RPBE//r2SCAN+rVV10 gives the reaction InMe3 → InMe2* + Me* (dissociative adsorption) on bare TiO2(110) (rutile) (in-plane supercell area 1.15 nm²) (remark: r2SCAN+rVV10 missed its lab check on barriers; sensitive to the slab's thickness) an activation barrier (from the adsorbed state) of 0.07 eV, a transition-state energy (relative to the separated reactants) of 0.44 eV, a reverse barrier of 0.35 eV and an overall barrier (largest rise from any state to a later one) of 0.44 eV.
HSE06-D3(BJ)//r2SCAN+rVV10 gives the etch step (*N)2(*NH)Si(NH2) + HCl(g) → (*N)2(*NH)SiCl + NH3(g) (HCl replacing NH2) on amorphous Si3N4 substrate covered with NH2 at 4.3 per nm² and NH at 4.3 per nm² (at the Si atom initially coordinated to four N atoms at 1.71, 1.71, 1.81 and 1.85 Å, breaking the 1.71 Å bond, 1.16 nm² supercell) (remark: r2SCAN+rVV10 missed its lab check on barriers; a higher saddle may lie on the way; a proton is already shared or passed in the adsorbed state; its edge-sharing tetrahedra may be unusually reactive; one patch of a glass that a learned potential made; one site of one small amorphous model; the saddle covers only a later part of the step; the surface is metastable, as it has a lower form) an activation barrier (from the adsorbed state) of 1.68 eV.
RPBE//r2SCAN+rVV10 gives the etch step *InCl + Cl2(g) → *InCl-Cl + Cl (on 1 As), where Cl is shared with In (Cl2 splitting its Cl-Cl bond; once the site has reacted with 1 Cl2) on clean InAs(110) (1.57 nm² slab cell) (remark: not checked against measurements; a barrierless path may exist; a higher saddle may lie on the way; a lower path may exist; the saddle covers only a later part of the step) an activation barrier (from the start of the path) of 0.49 eV and a transition-state energy (relative to the separated reactants) of -1.47 eV.
rev-vdW-DF2//r2SCAN+rVV10 gives the ligand transfer F* + SnCl4 → Cl* + SnFCl3, which hands Cl to a top Zn atom (originally bonded to 5 F) on (110) surface of ZnF2 (1.65 nm² slab cell) (remark: r2SCAN+rVV10 missed its lab check on barriers; a higher saddle may lie on the way) an activation barrier (from the adsorbed state) of 0.15 eV, a transition-state energy (relative to the separated reactants) of -0.82 eV and a reverse barrier (from the adsorbed products) of 0.42 eV.
PBE0-D3(BJ) on r2SCAN+rVV10 geometries gives the reaction Si-O + NH3 → Si-NH2 + H-O of one molecule with one Si-O bond in amorphous Y2Si2O7 (at one 1.67 Å bond picked as typical, with the attacked Si bonded to 4 O, and the leaving O to 2 Si at an angle of 123° to the bond) (remark: barely checked against measurements; a learned potential made the glass; other bonds change too; probably about 0.2 eV too low, to judge by coupled cluster on molecules; the search is unsure in glasses with a metal; includes the molecule's move from another atom, where it may react more easily) an activation barrier (from the molecule's lowest state beside the bond) of 0.62 eV.
r2SCAN+rVV10 gives the reaction H2O → OH* + H* (dissociative adsorption) on adsorbate-free Ta(110) (in-plane supercell area 1.23 nm²) (remark: this method missed its lab check on barriers) an activation barrier (from the adsorbed state) of 0.12 eV, a transition-state energy (relative to the separated reactants) of -0.76 eV and a reverse barrier of 2.75 eV.
HSE06-D3(BJ)//r2SCAN+rVV10 with a ωB97M-V cluster correction gives the etch step (*Si)2(*SiH)Ge(OH) + H2O(g) + H2O(g) → (*Si)2Ge(OH)2 + *SiH2 + H2O(g) (H2O breaking the Ge-Si dimer bond, with a second H2O as the proton's relay) on (2×1) Si0.5Ge0.5(100) with one hydrogen atom chemisorbed on each atom of the surface dimers (reacting Ge: initial d(Ge-O) = 1.81 Å, d(Ge-Si) = 2.40, 2.41, 2.46 Å, 2.46 Å bond broken, 1.22 nm² supercell) (remark: r2SCAN+rVV10 missed its lab check on barriers; a lower path may exist; one random arrangement of the alloy; the saddle may be that of another motion) an activation barrier (from the adsorbed state) of 1.63 eV, a transition-state energy (relative to the separated reactants) of 0.72 eV and a reverse barrier (from the adsorbed products) of 1.39 eV.
r2SCAN+rVV10 gives the ligand transfer F* + SiBr4 → Br* + SiFBr3, which hands Br to a top Mg atom (originally bonded to 5 F) on MgF2(110) (1.58 nm² cell) (remark: this method missed its lab check on barriers) an activation barrier (from the adsorbed state) of 0.68 eV, a transition-state energy (relative to the separated reactants) of -0.09 eV and a reverse barrier (from the adsorbed products) of 0.52 eV.
r2SCAN on r2SCAN+rVV10 geometries gives the reaction Si-O + H2S → Si-SH + H-O of one molecule with one Si-O bond in amorphous SiOCN with 11% H (modelled as Si40O40N18C10H14) (at the bond with the lowest transition state found) (remark: barely checked against measurements; the glass is a bond-switching model; probably about 0.2 eV too low, to judge by coupled cluster on molecules) an activation barrier (from the molecule's lowest state beside the bond) of 1.56 eV.
r2SCAN+rVV10 gives the etch step (*CH2)SiF3 + HF(g) + H2O(g) → *CH3 + H2O(g) + SiF4(g) (HF breaking the last Si-C back bond, with H2O as the proton's relay) on low-cristobalite SiO2(101) carrying 4.9 single silanol (≡Si–OH) sites per nm² (A_cell = 1.63 nm²) (remark: this method missed its lab check on barriers) an activation barrier (from the adsorbed state) of 1.69 eV, a transition-state energy (relative to the separated reactants) of 0.25 eV and a reverse barrier (from the adsorbed products) of 2.05 eV.
rev-vdW-DF2//r2SCAN+rVV10 gives the reaction O-AlMeCl* + H2O → O-AlCl(OH)* + CH4 (co-reactant's ligand exchange; following O-H* + AlMe2Cl → O-AlMeCl* + CH4; the grafted Al is bonded to two O and one OH of the surface) on hydroxylated monoclinic HfO2(001), with 7.6 bridging OH per nm² (1.06 nm² cell) (remark: r2SCAN+rVV10 missed its lab check on barriers; the barrier may be largely the molecule's release from another site) an activation barrier (from the adsorbed state) of 1.05 eV, a transition-state energy (relative to the separated reactants) of 0.06 eV and a reverse barrier (from the adsorbed products) of 1.78 eV.
rev-vdW-DF2//r2SCAN+rVV10 gives the reaction C (second layer) + Ge (top layer) → C (top layer) + Ge (second layer) (direct exchange between the top two layers; the two bonded atoms swap places directly, with no adatom or vacancy to help) on H-terminated Ge(001)-(2×1) (in-plane supercell area 2.56 nm²) (remark: not checked against measurements; a structure isn't fully relaxed; the path was followed in a higher electronic state) an activation barrier (largest rise from a minimum to a saddle) of 2.63 eV and a reverse barrier (largest rise from a minimum to a saddle) of 3.46 eV.
HSE06-D3(BJ)//r2SCAN+rVV10 with a ωB97M-V cluster correction predicts that the etch step Br2(g) → Br (held as an anion, near the surface but with no covalent bond to it) + Br (on a further Si and its neighbour Si), with the surface's Si-Si parted (the first reaction of Br2 near the Si-Si dimer bond of (*Si)2(*SiH)SiBr) on H-terminated Si(100)-(2×1) (one H per dimer atom) (A_cell = 1.18 nm²) (remark: r2SCAN+rVV10 missed its lab check on barriers; another bond may react more easily) has an activation barrier (from the adsorbed state) of 0.76 eV, a transition-state energy (relative to the separated reactants) of 0.49 eV, a reverse barrier of 0.38 eV and an overall barrier (largest rise from any state to a later one) of 0.76 eV.
HSE06-D3(BJ)//r2SCAN+rVV10 predicts that the etch step (*Ge)2GeH2 → the surface without it + GeH2(g) (GeH2 leaving; once the site has reacted with 1 H2) on Ge(100)-(2×1), with one H on each dimer atom (1.28 nm² cell) (remark: r2SCAN+rVV10 missed its lab check on barriers; a lower path may exist; no saddle was found) has an activation barrier of 4.15 eV.
r2SCAN+rVV10 gives the etch step *GeF + HF(g) → *GeF-F + H (on 1 O) (HF splitting its H-F bond) on fluorinated rutile GeO2(110), with 5.6 terminal F and 5.6 bridging F per nm² (1.07 nm² cell) (remark: not checked against measurements; other bonds change too; sensitive to the slab's thickness) an activation barrier (from the adsorbed state) of 2.17 eV, a transition-state energy (relative to the separated reactants) of 1.81 eV and a reverse barrier of 0.62 eV.
HSE06-D3(BJ)//r2SCAN+rVV10 with a ωB97M-V cluster correction predicts that the reaction F* + H* → HF(g) (recombinative desorption) at neighbouring atoms of two dimers in one row (Ge-F and Sn-H) on H/Ge(001)-(2×1), H-covered everywhere but the reaction site (in-plane supercell area 2.56 nm²) (remark: r2SCAN+rVV10 missed its lab check on barriers) has an activation barrier of 1.84 eV, a reverse barrier (from the adsorbed products) of 0.52 eV and an overall barrier (largest rise from any state to a later one, desorption included) of 1.84 eV.
r2SCAN+rVV10 predicts that the etch step CF3I(g) → CF3 (near the surface, with no covalent bond to it) + I (on 2 Ni) (CF3I breaking its C-I bond) on bare NiO(100) (1.38 nm² cell) (remark: not checked against measurements; a structure isn't fully relaxed; no Hubbard U) has an activation barrier (from the adsorbed state) of 1.06 eV, a transition-state energy (relative to the separated reactants) of 0.39 eV and an overall barrier (largest rise from any state to a later one) of 1.06 eV.
r2SCAN+rVV10 predicts that the etch step (*Br)(*O)2ZnBr → the surface without it + ZnBr2(g) (ZnBr2 leaving; once the site has reacted with 2 HBr) on amorphous InGaZnO4 (bare surface) (at the Zn that starts bonded to O at 1.92, O at 2.03, Br at 2.33 and Br at 2.63 Å, whose 1.92 Å bond breaks, whose 2.03 Å bond breaks, 1.16 nm² cell) (remark: not checked against measurements; a higher saddle may lie on the way; it's only for a move to another site; one patch of a glass that a learned potential made; other bonds change too; the saddle covers only part of the step; the saddle may be that of another motion) has an activation barrier of 0.96 eV, a reverse barrier (from the adsorbed products) of 0.35 eV and an overall barrier (largest rise from any state to a later one, desorption included) of 2.26 eV.
HSE06-D3(BJ)//r2SCAN+rVV10 gives the reaction O-Ti(OiPr)3* + H2O → O-Ti(OH)(OiPr)2* + iPrOH (co-reactant's ligand exchange; following O-H* + Ti(OiPr)4 → O-Ti(OiPr)3* + iPrOH; the grafted Ti is bonded to two O and one OH of the surface) on amorphous Ta2O5 with 4.7 OH/nm² (in-plane supercell area 1.27 nm²) (remark: r2SCAN+rVV10 missed its lab check on barriers; one patch of a glass that a learned potential made; the barrier may be largely the molecule's release from another site) an activation barrier (from the adsorbed state) of 0.93 eV, a transition-state energy (relative to the separated reactants) of 0.29 eV and a reverse barrier (from the adsorbed products) of 0.05 eV.
rev-vdW-DF2//r2SCAN+rVV10 gives the reaction GaEt3 → GaEt2* + Et* (dissociative adsorption) on clean TiN(100) (in-plane supercell area 1.16 nm²) (remark: r2SCAN+rVV10 missed its lab check on barriers; a structure isn't fully relaxed) an activation barrier (from the adsorbed state) of 0.76 eV, a transition-state energy (relative to the separated reactants) of -0.57 eV, a reverse barrier of 0.01 eV and an overall barrier (largest rise from any state to a later one) of 0.76 eV.
HSE06-D3(BJ)//r2SCAN+rVV10 gives the ligand transfer F* + AlCl(CH3)2 → Cl* + AlF(CH3)2, which hands Cl to the added Zr atom (originally bonded to 6 F; already with 1 Cl in place of as many F) on β-ZrF4(100) decorated with a single ZrF4 unit (1.54 nm² slab cell) (remark: r2SCAN+rVV10 missed its lab check on barriers; a lower path may exist) an activation barrier (from the adsorbed state) of 0.91 eV, a transition-state energy (relative to the separated reactants) of -0.66 eV and a reverse barrier (from the adsorbed products) of 0.76 eV.
r2SCAN+rVV10 predicts that the reaction W-O + H2 → W-H + H-O of one molecule with one W-O bond in WO3 in the amorphous state (at the bond with the most stable TS found) (remark: barely checked against measurements; a learned potential made the glass; its cells are open ones, with large voids; probably about 0.2 eV too low, to judge by coupled cluster on molecules; the search is unsure in glasses with a metal; reducing the cations instead may be far more favourable; the attacked bond doesn't fully break) has an activation barrier (from the molecule's lowest state beside the bond) of 1.42 eV.
r2SCAN+rVV10 predicts that the ligand transfer F* + CCl4 → Cl* + CFCl3, which hands Cl to a top In atom (originally bonded to 6 F) on (01-12) surface of InF3 (1.17 nm² slab cell) (remark: this method missed its lab check on barriers; the saddle may be that of another motion) has an activation barrier (from the adsorbed state) of 1.05 eV, a transition-state energy (relative to the separated reactants) of 0.62 eV and a reverse barrier (from the adsorbed products) of 1.20 eV.
r2SCAN+rVV10 gives the reaction NH2* + MeOH → OMe* + NH3 (surface group's replacement) on NH2/H-terminated GaN(10-10) (one NH2 per surface Ga, one H per surface N) (A_cell = 0.99 nm²) (remark: not checked against measurements) an activation barrier (from the adsorbed state) of 0.97 eV, a transition-state energy (relative to the separated reactants) of 0.29 eV and a reverse barrier (from the adsorbed products) of 1.00 eV.
r2SCAN+rVV10 predicts that the etch step HF(g) → F (on 1 In) + H (on 1 O) (HF splitting its H-F bond, starting over In and O) on fluorinated bixbyite In2O3(111), with 10.1 F per nm² (1.78 nm² cell) (remark: not checked against measurements; a higher saddle may lie on the way; the surface has many forms, and lower ones may exist) has an activation barrier (from the adsorbed state) of 0.62 eV, a transition-state energy (relative to the separated reactants) of -0.52 eV and a reverse barrier of 0.13 eV.
PBE0-D3(BJ) on r2SCAN+rVV10 geometries gives the reaction Si-O + H2 → Si-H + H-O of one molecule with one Si-O bond in MgSiO3 in the amorphous state (single typical site, bond length 1.63 Å, target Si coordination: 4 O, leaving O coordination: 1 Si and 2 Mg, angles to the bond at O: 117°, 125°) (remark: barely checked against measurements; a learned potential made the glass; other bonds change too; probably about 0.2 eV too low, to judge by coupled cluster on molecules; the search is unsure in glasses with a metal; the highest of 3 saddles; includes the molecule's move from another atom, where it may react more easily; a higher saddle may lie on the way) an activation barrier (from the molecule's lowest state beside the bond) of 2.07 eV.
HSE06-D3(BJ)//r2SCAN+rVV10 gives the etch step COF2(g) → COF (on 1 Al and 1 O) + F (on 1 Al), with the surface's O-Al parted (COF2 breaking its C-F bond) on amorphous Al2O3 (bare surface) (A_cell = 1.11 nm²) (remark: not checked against measurements; one patch of a glass that a learned potential made; the path starts from an adduct; the saddle covers only a later part of the step) an activation barrier (from the adsorbed state) of 0.10 eV and a transition-state energy (relative to the separated reactants) of -1.57 eV.
RPBE//r2SCAN+rVV10 predicts that the reaction GeH4(g) → GeH3* + H* (dissociative adsorption; GeH3 goes to the In atom and H to the N atom) at two bonded surface atoms (bare In and bare N) on clean (10-10) surface of InN (in-plane supercell area 1.61 nm²) (remark: r2SCAN+rVV10 missed its lab check on barriers; the saddle may be that of another motion) has an activation barrier (from an intermediate) of 1.16 eV, a transition-state energy (relative to the separated reactants) of 0.33 eV and a reverse barrier of 2.33 eV.
r2SCAN+rVV10 gives the etch step (*N)(*O)2Si(NH2) + HF(g) + NH3(g) → (*N)(*O)SiF(NH2) + *OH + NH3(g) (HF breaking the Si-O back bond, with NH3 as the proton's relay) on a-Si2N2O (1.7 NH2 nm⁻², 3.4 OH nm⁻², 3.4 NH nm⁻²) (at the silicon atom that originally has 1.63 and 1.64 Å Si-O bonds and 1.71 and 1.72 Å Si-N bonds, losing the 1.63 Å bond, 1.18 nm² per cell) (remark: this method missed its lab check on barriers; a higher saddle may lie on the way; a proton is already shared or passed in the adsorbed state; its edge-sharing tetrahedra may be unusually reactive; one patch of a glass that a learned potential made; one site of one small amorphous model; other bonds change too; the saddle covers only a later part of the step; the surface is metastable, as it has a lower form) an activation barrier (from the adsorbed state) of 1.09 eV.
HSE06-D3(BJ)//r2SCAN+rVV10 predicts that the reaction O-H* + GaMe2(OiPr) → O-GaMe(OiPr)* + CH4 (first ligand exchange) on hydroxylated beta-Ga2O3 (010) surface with 5.8 terminal and 5.8 bridging OH groups per square nanometre (in-plane supercell area 1.37 nm²) (remark: r2SCAN+rVV10 missed its lab check on barriers; a higher saddle may lie on the way; other bonds change too) has an activation barrier (from the adsorbed state) of 1.44 eV, a transition-state energy (relative to the separated reactants) of -0.50 eV, a reverse barrier (from the adsorbed products) of 2.04 eV and an overall barrier (largest rise from any state to a later one, desorption included) of 1.44 eV.
r2SCAN+rVV10 predicts that the etch step *GaF + F2(g) → *GaF-F + F (on 1 As), where F is shared with Ga (F2 splitting its F-F bond; once the site has reacted with 1 F2) on clean GaAs(110) surface (A_cell = 1.35 nm²) (remark: not checked against measurements; a barrierless path may exist; a higher saddle may lie on the way; a lower path may exist; the molecule first splits at other atoms; the saddle covers only a later part of the step) has an activation barrier (from the start of the path) of 0.37 eV and a transition-state energy (relative to the separated reactants) of -5.41 eV.
rev-vdW-DF2//r2SCAN+rVV10 predicts that the reaction PH3(g) → PH2* + H* (dissociative adsorption; PH2 goes to the Al rest atom and H to the Al adatom) at an adatom and the nearest rest atom (bare Al and bare Al) on 2×2 Al-adatom reconstruction of clean AlN(0001) (A_cell = 1.00 nm²) (remark: r2SCAN+rVV10 missed its lab check on barriers; a lower path may exist; one fragment hasn't reached its own site) has an activation barrier (from the adsorbed state) of 0.61 eV and a transition-state energy (relative to the separated reactants) of -0.68 eV.